First-principles data

compound, space group, theory, net magnetization [μB per atom]
MnBr2·2H2O, Immm, r²SCAN+rVV10, 0.00
CsLiPb2, Fd-3m, DFT-PBE, 0.00
Cs4KMnS4, C2/c, DFT-PBE, 0.00
K2PdBrF3, Pma2, r²SCAN+rVV10, 0.00